DFT results

| Formula | Space group | Case | Theory | Remark | Result |
|---|---|---|---|---|---|
| K2ReI6 | P21/c | - | r2SCAN+rVV10 | - | highest phonon frequency 174 cm-1; highest longitudinal phonon frequency at gamma 173 cm-1; mean phonon frequency 86 cm-1; Debye temperature of the mean phonon frequency 165 K; widest phonon gap 18 cm-1; zero point energy 16.0 meV/atom |
| La4Sb3 | I-43d | - | r2SCAN+rVV10 | - | highest phonon frequency 145 cm-1; mean phonon frequency 97 cm-1; Debye temperature of the mean phonon frequency 186 K; widest phonon gap 17 cm-1; zero point energy 18.0 meV/atom; isochoric specific heat at 298 K 0.186 J/(g K) |
| SrV₂(P₂O₇)₂ | P-1 | at 600 K | r2SCAN+U | - | median free path (heat carriers) 2.0 nm; median speed (heat carriers) 2.5 km/s; median lifetime (heat carriers) 0.85 ps |
| Mn3Ni2 | P4/mmm | at 600 K | r2SCAN meta-GGA | metallic, and in good metals electrons carry most of the heat; the lattice part leaves out scattering by electrons, so may be too high | lattice thermal conductivity 6.4 W/(m K); isotopically pure lattice thermal conductivity 6.5 W/(m K); lattice thermal conductivity in 100 nm grains 5.6 W/(m K); lattice thermal diffusivity 2.0 mm²/s; isochoric heat capacity 3.15 MJ/(m³ K); heat capacity weighted anharmonic linewidth percent of frequency 1.6 |